GGA-PBE run on MgCdZnO3 in Cm, (001) plane strained biaxially by +1.5% finished: energy relative to the unstrained cell = 2.399 meV/atom, mean in-plane stress, positive in tension = 1.969 GPa
GGA-PBEsol run on Nb2GeSn in P-6m2 finished: volume = 25.4 Å³/atom
GGA-PBE run on AgInPCl in P3m1, (10-10) plane strained biaxially by +4.5% finished: volume = 29.1 Å³/atom
GGA-PBE run on BaMoO3 in Pm-3m, at a pressure of 20 GPa finished: volume = 12.2 Å³/atom
GGA-PBE run on HfSSe, two-dimensional structure finished: calculated smallest direct gap = 0.782 eV
GFN1-xTB (tight binding) run on C, sheet, +1% uniaxial strain in its plane, at right angles to a shortest lattice vector, other dimensions held (remark: doubtful: the k-mesh, or the interpolation on it, may be too coarse; without LO-TO splitting) finished: highest zone-center phonon = 1492 cm-1
PET-OMat-S (machine-learned potential) run on TaTiRu3Co3 in P4mm, (001) plane strained biaxially by -3% finished: volume = 12.9 Å³/atom
GGA-PBEsol run on Ge3Sn3N8 in R-3m finished: lowest optical phonon at the zone centre (negative if imaginary) = 92.09 cm⁻¹
GFN1-xTB (tight binding) run on Al3P2As in Imm2 finished: bulk modulus = 69 GPa
LDA run on AuSb2 in Pa-3 (remark: without LO-TO splitting) finished: highest zone-center phonon = 164 cm-1
PBE+D3(BJ) run on WSnS4 in Pmma (remark: without LO-TO splitting) finished: highest zone-center phonon = 386 cm-1
SevenNet-0 (machine-learned potential) run on TaNbP2 in P-3m1 finished: elastic constant C44 = 65.24 GPa
PET-OMat-S (machine-learned potential) run on SrMnPb2 in P4/nmm finished: bulk modulus = 29 GPa
PBE+D3(BJ) run on Hf3ReS4Se4 in P3m1, at a pressure of 4 GPa finished: lattice constant a = 3.448 Å, lattice constant c = 23.34 Å, density = 8.056 g/cm³, mean distance to the nearest neighbour = 2.543 Å, mean distance from the Hf site to its 6 nearest neighbours = 2.582 Å
PBE+D3(BJ) run on Al4TeSe2S in P3, (0001) plane strained biaxially by +2% finished: lattice constant a = 6.647 Å, lattice constant c = 16.28 Å, density = 3.403 g/cm³, mean distance to the nearest neighbour = 2.451 Å, shortest distance from S to its first shell of neighbours = 2.312 Å, longest distance from S to its first shell of neighbours = 2.358 Å
GGA-PBEsol run on MoP in P63/mmc finished: density = 7.450 g/cm³, mean distance to the nearest neighbour = 2.442 Å, lattice constant a = 3.195 Å, lattice constant c = 6.399 Å, mean distance from the P site to its 6 nearest neighbours = 2.442 Å [measured: MoP (P-6m2): density = 7.271 g/cm³ (X-ray)]
PBE+U run on PdMn2O4 in Pbam finished: formation energy = -1.56 eV/atom
GGA-PBEsol run on RbKSn2O3 in R-3m, +1% biaxial strain in the (0001) plane finished: lattice constant a = 6.156 Å, lattice constant c = 14.34 Å, density = 4.340 g/cm³, mean distance to the nearest neighbour = 2.338 Å, shortest distance from O to its first shell of neighbours = 2.062 Å, longest distance from O to its first shell of neighbours = 2.062 Å
GGA-PBE run on BAl2N3 in P3m1 finished: lowest optical phonon at the zone centre (negative if imaginary) = 178.0 cm⁻¹, mean electronic relative permittivity = 4.813
r2SCAN+D3(BJ) run on Ga2AsBi in P3m1 (remark: doubtful: it includes the strain energy of another functional's geometry) finished: formation energy = -0.13 eV/atom
MACE-MPA-0 (machine-learned potential) run on Pt3Cu in Pmmm, -2.4% axial strain in the [001] direction finished: energy relative to the unstrained cell = 6.321 meV/atom, uniaxial stress, positive in tension = -6.082 GPa
HSE run on MgZnTe2 in P3m1, (0001) plane strained biaxially by +1% finished: calculated band gap = 2.03 eV
GGA-PBEsol run on NbRuCo in Imma, -1% biaxial strain in the (100) plane finished: longest distance from Co to its first shell of neighbours = 2.428 Å, strain normal to the (100) plane = 0.906 %
LDA run on Mg3Zn5O8 in Cm, -2.25% (100) biaxial strain, out-of-plane dimension fixed finished: calculated band gap = 1.47 eV
r2SCAN+D3(BJ) run on TaNbW2Se8 in P-6m2, -1% axial strain in the [11-20] direction finished: volume = 21.2 Å³/atom
RPBE run on Hf2TiNbN4 in Pmmm (remark: doubtful: it includes the strain energy of another functional's geometry) finished: formation energy = -1.52 eV/atom
GGA-PBE run on TiO2 in P6222, (10-10) plane strained biaxially by -2% (remark: doubtful) finished: hole mass (harmonic mean over directions) = 1.611 m_e [measured: unstrained TiO2 (anatase, I41/amd): hole mass = 0.8 m_e]
PET-OMat-S (machine-learned potential) run on LiNi2Sn in Fm-3m finished: shear modulus (Hill average) = 22.33 GPa, Young's modulus (Hill average) = 62.77 GPa, elastic constant C11 = 112.2 GPa, elastic constant C12 = 110.2 GPa, elastic constant C44 = 69.60 GPa, Poisson's ratio (Hill average) = 0.406
HSE06@PBE run on Cs2TaNbO6 in Fm-3m finished: calculated band gap = 3.27 eV
LDA run on CuGa4 in Im-3m (remark: doubtful: it includes the strain energy of another functional's geometry) finished: formation energy = 0.06 eV/atom
PET-OMat-S (machine-learned potential) run on PbSnNF, sheet, +1.2% biaxial strain in its plane (remark: doubtful: it relaxed to a cell whose proportions differ from the given one's by over 8%) finished: energy relative to the unstrained cell = 1.605 meV/atom, mean in-plane stress, positive in tension = 0.555 N/m
GGA-PBEsol run on Sn2Ge5Si in P3m1, +1.5% uniaxial strain along [0001] finished: volume = 25.5 Å³/atom